DFT results

r2SCAN predicts that the (20-21) surface plane of trigonal Ni15BeSi24 (nickel beryllium silicide) (P3m1, #156) (treated as non-magnetic) has an E_surf of 1.73 J m⁻². r2SCAN predicts that the (110) surface plane of monoclinic Cu2Nb8O21 (copper niobium oxide) (C2/m, #12) has an E_surf of 0.91 J m⁻². r2SCAN gives a (321)-oriented A15 Zr3Sn surface an E_surf of 1.63 J m⁻². r2SCAN predicts that the (001) surface plane of monoclinic Ta6NbW3 intermetallic (P2_1/m, #11) has an E_surf of 2.92 J m⁻². r²SCAN+rVV10 predicts that a (10-10)-oriented trigonal MgCdTeS surface (P3m1, #156) has an E_surf of 0.39 J m⁻². r2SCAN predicts that a (001)-oriented monoclinic HgNO3 surface (P2_1, #4) has an E_surf of 0.13 J m⁻². r2SCAN gives a (111)-oriented pyrochlore Y2Ti2O7 surface (remark: may be polar) an E_surf of 1.45 J m⁻². r2SCAN gives a (10-17)-oriented rhombohedral Y4SeS2 surface (R-3m, #166) an E_surf of 0.72 J m⁻².